Compound & System & Method & Remark & Most stable defect charge state with the Fermi energy at the amorphous La$_{2}$O$_{3}$ valence-band edge [e] & Defect charge state with the Fermi level at the conduction band edge of amorphous La$_{2}$O$_{3}$ [e] \\
\hline
near-interfacial V_O in an amorphous La$_{2}$O$_{3}$/HfO$_{2}$ bilayer, both layers amorphous & interface 1, depth 4.3 Å into a-HfO$_{2}$, 3 hafnium neighbors & TASK & one site in one model; shallow levels aren't counted; a nearby site is lower; a lower state of another sort isn't counted; includes a wider rearrangement of the stack; a lower structure may be missing & 2 & 0.00 \\